First-principles data

| crystal | symmetry | system | functional | remark | result |
|---|---|---|---|---|---|
| clean (110) surface of tantalum | - | surface Ta atom (bonded to 10 Ta, and to 2 O of the adsorbate; 0.1 Å above the adsorbate-free surface's top heavy atom) beside intact adsorbed acetic acid, surface coverage 0.81 nm⁻² | r2SCAN on r2SCAN+rVV10 geometries | at best metastable, as a reacted form is lower | Bader charge of Ta (ground state) 0.29 e; Bader charge of Ta (with the core hole, counting its charge) -0.38 e |
| a Si dangling bond (backed by one Ge, one O and one Si) near the interface of HfO2/SiO2 on Si0.5Ge0.5(001) strained to Si | - | 0.4 Å into the Si0.5Ge0.5 from interface 4, the lower (001) face of Si0.5Ge0.5 against SiO2, total charge 0, reaction: Si• + H2O → Si-OH + H | HSE06 + transition-state theory with a kT/h prefactor | one path at one site in one model; the molecule starts bonded to another atom; the released atom ends up bonded, not free; not checked against measurements | log10 of the zero-point-corrected forward rate per second (at 125 °C) -2.5; log10 of the zero-point-corrected forward rate per second (at 400 °C) 4.0 |
| Ge(100)(2×1) with two H atoms per dimer (one on each Ge) | - | etch step (*Ge)2(*GeH)Ge(CH3) + HCl(g) → (*Ge)2GeCl(CH3) + *GeH2 (HCl breaking the Ge-Ge dimer bond), A_cell = 1.28 nm² | rev-vdW-DF2//r2SCAN+rVV10 | not checked against measurements | adsorption energy before reaction (negative if bound) -0.17 eV; reaction energy (from the separated reactants to the product) -0.37 eV |
| gaseous AlMe2(NC4H8) | - | name: dimethyl(pyrrolidino)aluminium | ωB97M-V without VV10//ωB97X-D3(BJ) | - | dipole moment 0.36 D |
| antipolar orthorhombic (Pbca) Hf0.5Zr0.5O2 doped with 6.25 cat.% Er, charge-compensated by oxygen vacancies on 1.56% of the O sites | - | in-plane lattice fixed to the polar phase's (111) plane at -2% biaxial strain, most stable orientation of this phase, one Hf15Zr15Er2O63 special quasirandom structure | r2SCAN+rVV10 | - | mean Bader charge of Er 2.19 e; mean Bader charge of Hf 2.72 e; mean Bader charge of Zr 2.68 e; mean Bader charge of O -1.36 e |
| beta-Ga2O3 | - | nitrogen-germanium pair (N(O)–Ge(Ga)), most stable configuration of each charge state | HSE06 hybrid DFT | not checked against measurements | lowest principal value of the elastic dipole (positive if it expands the crystal) (charge 0) -0.2 eV; middle principal value of the elastic dipole (positive if it expands the crystal) (charge 0) 0.1 eV; highest principal value of the elastic dipole (positive if it expands the crystal) (charge 0) 2.6 eV |
| low quartz (SiO2) | - | oxygen-zirconium pair (O(i)–Zr(Si)), most stable configuration of each charge state | DD-r2SCAN | not checked against measurements | relaxation volume (charge -1, Fermi level at the valence band top) 33.0 Å³; relaxation volume (charge -1, Fermi level at the conduction band bottom) 12.3 Å³ |
| amorphous Ru48Al12C40 | - | melt-quenched | DFT (PBEsol) | some light atoms bonded to each other; a learned potential made the glass | density of states at the Fermi level 0.47 states/(eV atom) |
| clean MgO(100) surface | - | ordered monolayer of the phosphonic acid C6H7O3P (R-PO(OH)2 → RPO3H* + H*, R = phenyl, H* on a surface anion), Γ = 3.79 molecules nm⁻², 2/cell | rev-vdW-DF2 | protons moved, so the layer isn't quite the equation's product; the molecules pull a cation off the surface, and may etch it | mean number of bonds to the surface 3.5 per molecule; mean bond length from the molecule's O to the surface's Mg 2.10 Å |
| reaction Ru(CH2CHCH2)2(cod)* → Ru(CH2CHCH2)(CH2CCH2)(cod)* + H* on Ru(0001) precovered with 7.5 NH per nm² | - | 1.59 nm² cell, cod: 1,5-cyclooctadiene | rev-vdW-DF2 | this method missed its lab check on clean surfaces' barriers; the layer has a lower arrangement that the search missed; it binds differently on the clean surface | energy of the transition state less that on the clean surface, both relative to the gas 0.92 eV |
| W | No. 229 | ordered substitutional alloy with Hf occupying 1/16 of the W sites, neutral W15Hf supercell, space group Pm-3m, uniaxial tension along [100], transverse stresses relaxed | DFT (PBEsol) | - | true tensile stress (at 1% tensile strain) 4.16 GPa; true tensile stress (at 2.5% tensile strain) 9.87 GPa; true tensile stress (at 5% tensile strain) 17.4 GPa; true tensile stress (at 7.5% tensile strain) 22.8 GPa; true tensile stress (at 10% tensile strain) 26.7 GPa; true tensile stress (at 12.5% tensile strain) 28.9 GPa |
| P_Al substitutional defect at the coincidence-site interface of Al3Sc(111) and N-terminated WC-structured TaN(0001) | - | area per solute 0.87 nm², supercell with 1:4 surface cells, rotation angle 0°, in-plane strains in TaN of -1.6% and -1.6% | DFT (PBEsol) | the same calculation in r2SCAN missed its lab check; an idealized interface, with no sites tried inside the TaN; the conductor would break within itself first; the fracture surfaces are metastable | Rice-Wang change in the work of separation per solute atom (negative if embrittling) (solute on the Al3Sc fracture surface) -0.92 eV |
| gaseous PCl2(NiPr2) | - | name: dichloro(diisopropylamino)phosphine | binary-encounter-Bethe (BEB) theory on Hartree-Fock orbitals with an ωB97M-V threshold | not checked against measurements | total electron-impact ionization cross section at 10 eV 0.165 Å²; total electron-impact ionization cross section at 12 eV 0.773 Å²; total electron-impact ionization cross section at 15 eV 2.83 Å²; total electron-impact ionization cross section at 20 eV 8.66 Å²; total electron-impact ionization cross section at 30 eV 17.4 Å²; total electron-impact ionization cross section at 50 eV 24.8 Å² |
| Pt | Fm-3m | free-standing 1.13 nm thick (111) film, 5 atomic layers, with 7.5 Cl atoms/nm² adsorbed in an ordered layer on the top face | r2SCAN on rescaled PBEsol geometries | this method missed its lab check on elements' work functions | work function (mean of the top and bottom faces) 5.91 eV |
| wurtzite BeO | No. 186 | arsenic interstitial (As(i)), 1×10²⁰ cm⁻³ of defects in the +3 charge state, neglecting phonon-carrier scattering | HSE06 (partly with r2SCAN force constants) + T-matrix and Boltzmann transport | the same calculation in r2SCAN missed its lab check on dopants that give free carriers; the defect's scattering is probably a little low | mean phonon-defect scattering rate from the force-constant change alone (3 THz) 3.0 ns⁻¹; mean phonon-defect scattering rate from the force-constant change alone (4 THz) 10 ns⁻¹; mean phonon-defect scattering rate from the force-constant change alone (6 THz) 100 ns⁻¹; mean phonon-defect scattering rate from the force-constant change alone (8 THz) 280 ns⁻¹; mean phonon-defect scattering rate from the force-constant change alone (12 THz) 250 ns⁻¹; mean phonon-defect scattering rate from the force-constant change alone (16 THz) 300 ns⁻¹ |
| non-defective O atom near the Si4O5N2/Si(001) interface | - | 0.6 Å into the Si from interface 2, total charge +1, reaction: H in a bond of the channel → H on the interface's O | r2SCAN meta-GGA | one path at one site in one model; an end point may not be fully relaxed; not checked against measurements | reverse barrier 1.40 eV |
| gas-phase oxidative addition CuCp + H2O → CuHCp(OH) | - | - | transition-state theory with Eckart tunneling on CCSD(T)//ωB97X-D3(BJ) | the same calculation in ωB97M-V missed its lab check on rates; may be far slower at low pressure; its basis overbinds saddles with such heavy atoms, so the barrier is probably too low | log10 of the rate constant in cm³ molecule⁻¹ s⁻¹ (100 °C, high-pressure limit) -20.5; log10 of the rate constant in cm³ molecule⁻¹ s⁻¹ (200 °C, high-pressure limit) -18.8; log10 of the rate constant in cm³ molecule⁻¹ s⁻¹ (300 °C, high-pressure limit) -17.6; log10 of the rate constant in cm³ molecule⁻¹ s⁻¹ (400 °C, high-pressure limit) -16.8 |
| amorphous ternary oxide containing indium and zinc in a mole ratio of 1 to 1 | - | In atom (bonded to 5 O and 1 H; to 6 O without the defect; 2.00 Å from the defect) at an O vacancy with one H 4.6 Å away (charge -1; as H on metal; the missing O was bonded to 3 In and 1 Zn; the metals nearest to the vacant site are In at 1.7 Å, In at 2.3 Å, In at 2.5 Å, In at 2.5 Å and Zn at 3.5 Å) | HSE06 on r2SCAN geometries | such values missed their lab check, which had only other elements; a learned potential made the glass; it may ionize in a larger cell; metals trap two of the electrons, and in HSE06 such forms are almost never as stable as charge +1 | quadrupole coupling C_Q of ¹¹⁵In 130 MHz |
| missing oxygen atom near the interface of o-HfO2(100) on a-SiO2 | - | 5.9 Å into the amorphous SiO2 from interface 2, at a site bonded to 2 Si, Fermi level at the VBM of orthorhombic HfO2, against O2 molecules | HSE06 hybrid DFT | one site in one model; not checked against measurements | formation energy (charge +2) 1.96 eV; formation energy (charge +1) 4.31 eV; formation energy (charge 0) 5.02 eV |
| reaction cyclo[C(CH2CH3)(SiCl2)CHCHCHCH]* → cyclo[C(CH2CH3)(SiCl)CHCHCHCH]* + Cl* on Ni/Si-terminated NiSi(010) (axes b < a < c) | - | - | rev-vdW-DF2 | not checked against measurements | reaction energy (each species adsorbed separately) -0.11 eV |
| an adlayer of Me-amd on Al-terminated NiAl(100) | - | 1.49 nm² cell, Me-amd: N,N'-dimethylacetamidinate | rev-vdW-DF2 | - | work function (0.7 per nm²) 3.42 eV; mean Bader charge per adsorbate (0.7 per nm²) -0.99 e; work function (1.3 per nm²) 2.81 eV; mean Bader charge per adsorbate (1.3 per nm²) -1.01 e; work function (2.0 per nm²) 2.40 eV; mean Bader charge per adsorbate (2.0 per nm²) -1.02 e |
| cadmium-doped SiGe (F-43m) with a dopant concentration of 7.3×10²⁰ atoms/cm³ (3.12% of the germanium replaced) | - | ordered alloy supercell, periodic charge-neutral doping, pristine r2SCAN lattice constants, SOC not included | TASK on r2SCAN geometries | the same calculation in HSE06 missed its lab check | calculated change in the band gap on doping (between the host-like band edges) -0.296 eV |
| TaN | P-6m2 | cleavage through a sheet of S on N sites in the (10-10) plane, WC-type structure, 2.95 S per nm² or 1 per 4 primitive cells of the plane, neutral cell, cut between atomic planes 1.70 Å apart, with N outermost on one side and Ta on the other | PBEsol on rescaled r2SCAN geometries | not checked against measurements; may be of another magnetic state; the clean faces are a reconstruction, which may need heat to form | change in the relaxed work of separation per S atom (its segregation energy from the crystal to the new surface, negative if it embrittles) -3.27 eV; relative change in the relaxed work of separation (from the pure crystal's) -37.2 %; relaxed work of separation (both faces together) 2.64 J/m² |
| reaction HfHCpN* → HfHN* + (Cp)* on Hf/N-terminated HfN(100) | - | - | rev-vdW-DF2 | DFT didn't follow the whole path | Hf-C distance in the transition state (breaking bond) 2.50 Å; magnitude of the transition state's imaginary frequency (rigid slab) 80 cm-1; net Bader charge on the adsorbate in the transition state -1.03 e; zero-point correction to the forward barrier -0.09 eV |
| Si dangling bond back-bonded to three O atoms near the interface of SiO2 on Si0.5Ge0.5(001) strained to Si | - | 3.6 Å into the amorphous SiO2 from interface 2, total charge 0, reaction: Si-H + HF → Si-F + H2 | r2SCAN+rVV10 + transition-state theory with a kT/h prefactor | one path at one site in one model; not checked against measurements | log10 of the zero-point-corrected reverse rate per second (at 125 °C) -21.1; log10 of the zero-point-corrected reverse rate per second (at 400 °C) -7.0 |
| O-vacancy–2H complex near the interface of an Al2O3 overlayer on GaN(0001) | - | 1.1 Å into amorphous Al2O3 from interface 1 (Ga face, (0001), of GaN) | HISS | one site in one model; shallow levels aren't counted; the passivant doesn't stay bonded at the defect; includes a wider rearrangement of the stack | stable charge with the Fermi level at the VBM of GaN 4 e; stable charge with the Fermi level at the CBM of GaN 0.00 e |
| vitreous GeS2 | - | reaction S-S + CH3OH → S-OCH3 + H-S of one molecule with one S-S bond, at one 2.06 Å bond picked for a low transition state, with the attacked S bonded to 1 S and 1 Ge, and the leaving S to 1 S and 1 Ge at an angle of 93° to the bond, at the transition state | r2SCAN+rVV10 | a learned potential made the glass; other bonds change too; the highest of 2 saddles; a higher saddle may lie on the way | Bader charge of the attacked S -0.25 e; Bader charge of the leaving S -0.69 e; Bader charge of the molecule's O -1.14 e; Bader charge of the transferred H 0.42 e |
| fluorinated anatase TiO2(101), with 5.2 terminal F and 5.2 bridging F per nm², after adsorbing 1.7 HF per nm² | - | 1.16 nm² slab cell | HSE06//r2SCAN+rVV10 | a rebuilt layer, which a real surface needn't reach | highest occupied level of the slab's upper half (relative to vacuum) -9.57 eV; lowest unoccupied level of the slab's upper half (relative to vacuum) -5.63 eV |
| ordered Ga0.25Al0.75P | No. 215 | substitutional boron impurity at the aluminum site (B(Al)), ordered compound, μ_i set to the pure elements | HSE06 hybrid DFT | not checked against measurements | formation energy with Fermi level in mid gap 1.91 eV; most stable charge with Fermi level in mid gap 0.00 e; formation energy with Fermi level at valence band top (charge 0) 1.91 eV |
| surface reaction Al(CH3)3(ads) + MoF6(ads) → Al(CH3)3F(ads) + MoF5(ads) on Mo(111) | - | - | r2SCAN+rVV10//rev-vdW-DF2 | the same calculation in rev-vdW-DF2 missed its lab check; the path may rise further; a lower minimum lies just before the saddle; only an estimate, as no saddle converged; further bonds break past the saddle | activation barrier from the separately adsorbed reactants 0.14 eV |
| bare Rh(111) | - | band of the Rh-N stretch of NH2 bonded to N and Rh (mixed with the skeletal bend at NH bonded to N and two Rh; one mode per cell) at the reacting site after the step N2H4 → NHNH2* + H* (N2H4 dissociates at a bond to H), 1.0 nm² cell | DFT (PBEsol) | not checked against measurements; the product may have lower forms | infrared intensity (per cell, field normal to the surface) 0.4 km/mol |
| zinc-blende GaAs | F-43m | interstitial W, net spin 2 μB at charge +2 and 1 μB at charge +1 | r2SCAN meta-GGA | such energies were too low in their lab check | vertical emission energy if radiative (electron capture at charge +2) 0.53 eV; vertical photoionization energy (electron release from charge +1) 0.85 eV; vertical emission energy if radiative (hole capture at charge +1) 0.11 eV; vertical photoionization energy (hole release from charge +2) 0.43 eV |